Calculated properties

When SrTb2Fe2O7 (P42/mnm) is calculated with r2SCAN+U+rVV10, the ΔEf is -2.96 eV atom⁻¹. We ran DFT (r2SCAN) on rhombohedral NbZr3C4 (R-3m) and found that its ΔEf is -0.92 eV atom⁻¹. When tetragonal Sr4O3 (P4/nmm) is calculated with DFT (r2SCAN), the ΔEf is -2.51 eV atom⁻¹. We ran DFT (r2SCAN) on tetragonal Al8Fe4Hf (I4/mmm) and found that its ΔEf is -0.36 eV atom⁻¹. When orthorhombic MoSc2O6 (Pbcn) (spin-unpolarized) is calculated with DFT (r2SCAN), the ΔEf is -3.07 eV atom⁻¹. When hexagonal Mo3WN6 (P6322) is calculated with DFT (r2SCAN), the ΔEf is -0.56 eV atom⁻¹. We ran DFT (r2SCAN) on orthorhombic TcTa2K3O8F (Cmmm) and found that its ΔEf is -2.61 eV atom⁻¹. When monoclinic Bi2HgAu2Cs2 (C2/m) is calculated with HSEsol, the ΔEf is -0.29 eV atom⁻¹.